crystal	symmetry	case	method	remark	net unpaired spin inside the atomic Voronoi polyhedron [electrons]
HfO2	Pca21	F on O's site next to F on O's site, charge +1, spin 1/2, on the O site with 3 Hf at a mean 2.10 Å and the O site with 3 Hf at a mean 2.10 Å, about C1 symmetry, nucleus: F with 3 Hf at 2.17 to 2.34 Å, part of the defect, 2.17 Å from the atom with the most spin	r2SCAN on HSE06 geometries	this charge is never the stable one; the electron may be partly the host's own	0.008
3C-SiC	F-43m	interstitial Si, 3C polytype, charge +2, spin 1, about C3v symmetry, nucleus: C with 4 Si at 1.87 to 1.91 Å, 4.73 Å from the atom with the most spin, mean of 3 alike	r2SCAN on HSE06 geometries	the ground state is unsure; the cell is far too small for this state	0.006